Calculated properties

According to DD-r2SCANH, a F dopant on an O site (site 1 of 2) in O5 Rb4 Rh1 (I4) (1 in 15) has a computed energy of the lowest unoccupied state relative to the highest occupied state of 1.224 eV, a total magnetic moment per cell of 8 μB and a highest spin magnetic moment among all atomic sites of 1.389 μB.

According to PBEsol, a neutral missing Ti atom (4-fold site) in O8 Si1 Ti3 (Cm) (36-atom cell) has a total magnetic moment per cell of 4 μB and a highest spin magnetic moment among all atomic sites of 1.075 μB.

At the r²SCAN level, a vanadium dopant on a Zr site in baddeleyite (ZrO2) (1 in 8) shows a total magnetic moment per cell of 1 μB.

At the HISS level, the (110) surface of RbAgC2 (P4/mmm) (9.5 Å film) (remark: doubtful: it includes the strain energy of another functional's geometry) shows a surface energy per unit area of 0.1 J/m^2.

According to vdW-DF3-opt1, the (110) double perovskite NaBa2O6I surface (11.7 Å film) (remark: doubtful: it includes the strain energy of another functional's geometry) has a surface energy per unit area of 1.0 J/m^2.

According to PBEsol, a P dopant on a N site (site 1 of 3) in Al5 As3 B1 N3 (P3m1) (1 in 12) has a substitution energy E_sub of 1.2 eV.

According to r²SCAN, a neutral V vacancy (site 4 of 5) in V12Pt3As (Pmmm) (32-atom cell) has a mean radial displacement of the defect's first coordination shell (positive outward) of -0.016 Å and a maximum change in position of a host atom of 0.091 Å.

According to rVV10, a two-dimensional structure of Br6 Mg2 Ni1 (C2/m) (1 layer) has a net spin moment of 0.2 μ_B/atom.